First-principles data

orthorhombic Rb2AgNbSe4 (No. 70) | r2SCAN+rVV10 | pressure derivative of the band gap -13.6 meV/GPa | calculated bandgap volume deformation potential αV 0.25 eV | calculated direct band gap deformation potential ∂Eg,dir/∂ln V 0.27 eV | B 18.3 GPa
hexagonal La3AlVSe7 (No. 173) | r2SCAN+rVV10 | pressure derivative of the band gap 12.6 meV/GPa | calculated bandgap volume deformation potential αV -0.67 eV | calculated direct band gap deformation potential ∂Eg,dir/∂ln V -0.64 eV | fractional change in magnetic moment per fractional change in volume 0.14 | B 53.2 GPa
Ba4FeTa10O30 (Imm2) | r2SCAN+U | pressure derivative of the band gap -7.7 meV/GPa | calculated bandgap volume deformation potential αV 1.31 eV | fractional change in magnetic moment per fractional change in volume -0.03 | B 169 GPa
Pb2TiO4 (Pnma) | r²SCAN | pressure derivative of the band gap -19.0 meV/GPa | calculated bandgap volume deformation potential αV 1.28 eV | calculated direct band gap deformation potential ∂Eg,dir/∂ln V 2.45 eV | B 67.5 GPa
monoclinic NaCo3(HAsO4)2(AsO4) (No. 15) | r2SCAN+U | pressure derivative of the band gap 17.3 meV/GPa | calculated bandgap volume deformation potential αV -1.84 eV | calculated direct band gap deformation potential ∂Eg,dir/∂ln V -1.92 eV | fractional change in magnetic moment per fractional change in volume 0.01 | B 106 GPa
orthorhombic TlCuThSe3 (No. 63) | r2SCAN+rVV10 | pressure derivative of the band gap -108 meV/GPa | calculated bandgap volume deformation potential αV 3.84 eV | calculated direct band gap deformation potential ∂Eg,dir/∂ln V 1.78 eV | B 35.5 GPa
Y2ZnS4 thiospinel | r²SCAN | pressure derivative of the band gap -25.8 meV/GPa | calculated bandgap volume deformation potential αV 1.85 eV | calculated direct band gap deformation potential ∂Eg,dir/∂ln V 1.85 eV | B 71.9 GPa
C12H10Br2N2 (P21/c) | r2SCAN+rVV10 | pressure derivative of the band gap -133 meV/GPa | calculated bandgap volume deformation potential αV 1.65 eV | calculated direct band gap deformation potential ∂Eg,dir/∂ln V 1.65 eV | B 12.4 GPa
hexagonal molybdenum sulfide selenide (No. 187) | r2SCAN+rVV10 | pressure derivative of the band gap -26.9 meV/GPa | calculated bandgap volume deformation potential αV 1.07 eV | calculated direct band gap deformation potential ∂Eg,dir/∂ln V -1.55 eV | B 39.8 GPa
rhombohedral Sr3Mn2O6 (No. 167) | r2SCAN+U | pressure derivative of the band gap 1.1 meV/GPa | calculated bandgap volume deformation potential αV -0.13 eV | calculated direct band gap deformation potential ∂Eg,dir/∂ln V 3.81 eV | fractional change in magnetic moment per fractional change in volume 0.26 | B 121 GPa
La2CF2 (P-3m1) | r²SCAN | pressure derivative of the band gap -15.9 meV/GPa | calculated bandgap volume deformation potential αV 1.60 eV | calculated direct band gap deformation potential ∂Eg,dir/∂ln V 1.60 eV | B 101 GPa
orthorhombic K3Bi5Cu2S10 (No. 58) | r2SCAN+rVV10 | pressure derivative of the band gap 45.4 meV/GPa | calculated bandgap volume deformation potential αV -1.75 eV | calculated direct band gap deformation potential ∂Eg,dir/∂ln V -1.76 eV | B 38.6 GPa